Simulation summary

r2SCAN gives HgRhPuO6 (P-31c) a Hg 5d orbital occupancy per atom of 9.9, a normalized first moment of the occupied Hg 5d projected density of states about the VBM of -5.68 eV, a Rh 4d orbital occupancy per atom of 7.1, a normalized first moment of the occupied Rh 4d projected density of states about the VBM of -3.04 eV, a Pu 6d orbital occupancy per atom of 1.5 and a normalized first moment of the occupied Pu 6d projected density of states about the VBM of -4.95 eV.
r2SCAN+rVV10 predicts that Ba6Sb2AsI3 (C2/m, no. 12) has an As 4s orbital occupancy per atom of 1.8, a normalized first moment of the occupied As 4s projected density of states about the VBM of -8.50 eV, an As 4p orbital occupancy per atom of 5.0, a normalized first moment of the occupied As 4p projected density of states about the VBM of -0.54 eV, an I 5p orbital occupancy per atom of 5.7 and a normalized first moment of the occupied I 5p projected density of states about the VBM of -3.70 eV.
r2SCAN predicts that Bi2CuSbO6 (P2_1/c, no. 14) has a Sb 5s orbital occupancy per atom of 0.7, a normalized first moment of the occupied Sb 5s projected density of states about the VBM of -9.41 eV, a Sb 5p orbital occupancy per atom of 1.1, a normalized first moment of the occupied Sb 5p projected density of states about the VBM of -6.25 eV, an O 2p orbital occupancy per atom of 5.0 and a normalized first moment of the occupied O 2p projected density of states about the VBM of -4.11 eV.
r2SCAN+rVV10 predicts that Ba2Mg2Bi3 (C2/m) has a Ba 5p orbital occupancy per atom of 6.0, a normalized first moment of the occupied Ba 5p projected density of states about the VBM of -13.90 eV, a Bi 6s orbital occupancy per atom of 1.8, a normalized first moment of the occupied Bi 6s projected density of states about the VBM of -10.44 eV, a Bi 6p orbital occupancy per atom of 4.7 and a normalized first moment of the occupied Bi 6p projected density of states about the VBM of -1.90 eV.
r2SCAN+rVV10 predicts that C12H8Br2N2O2Os (Pc, no. 7) has a N 2p orbital occupancy per atom of 3.4, a normalized first moment of the occupied N 2p projected density of states about the VBM of -5.57 eV, a H 1s orbital occupancy per atom of 0.7, a normalized first moment of the occupied H 1s projected density of states about the VBM of -6.33 eV, an Os 5d orbital occupancy per atom of 6.5 and a normalized first moment of the occupied Os 5d projected density of states about the VBM of -2.89 eV.
r2SCAN gives ScHfZr14 (Amm2, no. 38) a Sc 3d orbital occupancy per atom of 1.9, a Sc 3d-band center vs. EF (occupied states) of -1.21 eV, a Hf 5d orbital occupancy per atom of 2.9, a Hf 5d-band center vs. EF (occupied states) of -1.41 eV, a Zr 4d orbital occupancy per atom of 3.1 and a Zr 4d-band center vs. EF (occupied states) of -1.39 eV.
r2SCAN+rVV10 gives C16H17NO (Pc) a N 2p orbital occupancy per atom of 3.7 and a normalized first moment of the occupied N 2p projected density of states about the VBM of -5.62 eV.
r2SCAN+rVV10 predicts that BiPaCl2F6 (Pmmn) has a Bi 6s orbital occupancy per atom of 1.9, a normalized first moment of the occupied Bi 6s projected density of states about the VBM of -8.29 eV, a Bi 6p orbital occupancy per atom of 1.3, a normalized first moment of the occupied Bi 6p projected density of states about the VBM of -2.96 eV, a Pa 6d orbital occupancy per atom of 1.3 and a normalized first moment of the occupied Pa 6d projected density of states about the VBM of -4.53 eV.